DFT results

Br5Cs2SeU (I4mm) / r2SCAN+U / ΔE_f -1.71 eV per atom
FeIr2Pd (R3m) / r²SCAN / ΔE_f -0.01 eV per atom
CaPdAgSn (F-43m) / r²SCAN / ΔE_f -0.50 eV per atom
Al8Fe4Tb (I4/mmm) / r²SCAN / ΔE_f -0.38 eV per atom
Nb2Pd9Pt (P4/mmm) / r²SCAN / ΔE_f -0.33 eV per atom
Lu7Te (Cmcm) / r²SCAN / ΔE_f -0.33 eV per atom
SiO2 (silicon(IV) oxide) (I4/mmm) / r²SCAN / ΔE_f -3.00 eV per atom; vs observed: SiO2 (α-quartz, P3121): formation enthalpy -217.5 kcal/mol, or -3.144 eV/atom (rotating-bomb calorimetry)
Co4IrSc5 (P4/mmm) / r²SCAN / ΔE_f -0.47 eV per atom
NiO5RaY2 (Immm) / r2SCAN+U / ΔE_f -3.09 eV per atom
Cu3F12K4Na (Im-3m) / r²SCAN / ΔE_f -2.51 eV per atom
Bi3Sb3Sr10 (P-62m) / r2SCAN+rVV10 / ΔE_f -1.16 eV per atom
AgLa2Pt (P2_1/m) / r²SCAN / ΔE_f -0.78 eV per atom
Ru3Ti4V (Pmmm) / r²SCAN / ΔE_f -0.65 eV per atom
Ca4PtRh (C2/c) / r²SCAN / ΔE_f -0.59 eV per atom
H2MnO10P2V (P-1) / r2SCAN+U / ΔE_f -2.10 eV per atom
In8MgPd6 (R-3) / r²SCAN / ΔE_f -0.59 eV per atom
Cl6InTiV (C2/c) / r2SCAN+U+rVV10 / ΔE_f -1.57 eV per atom
WRh6Sb (P4/mmm) / r²SCAN / ΔE_f -0.30 eV per atom
FeMgMnO4 (P4_122) / r2SCAN+U / ΔE_f -2.19 eV per atom
ordered Mg0.5Cd0.5S (P3m1) / r²SCAN / ΔE_f -1.23 eV per atom
Ga5InRh6 (Cmmm) / r²SCAN / ΔE_f -0.66 eV per atom
O9Pa3Pu2 (I-4m2) / r2SCAN+U / ΔE_f -3.79 eV per atom
Mg2NaRbSb2 (P4mm) / r2SCAN+rVV10 / ΔE_f -0.66 eV per atom
Sr3YPd8 (R3m) / r²SCAN / ΔE_f -0.68 eV per atom
Li2SrAu2Sb2 (R-3m) / r²SCAN / ΔE_f -0.78 eV per atom
Ga12Rh6Sr (R-3m) / r²SCAN / ΔE_f -0.58 eV per atom
Rh2In2Ga (P4/mbm) / r²SCAN / ΔE_f -0.49 eV per atom
Ca2Cu6Mg (P-3m1) / r²SCAN / ΔE_f 0.00 eV per atom
Cl2H2I (C2/c) / r2SCAN+rVV10 / ΔE_f -0.46 eV per atom
AlCu3Pt6 (P2_1/m) / r²SCAN / ΔE_f -0.37 eV per atom
MnNbRu2 (Fm-3m) / r²SCAN / ΔE_f -0.31 eV per atom
CoPt4 (R-3m) / r²SCAN / ΔE_f -0.06 eV per atom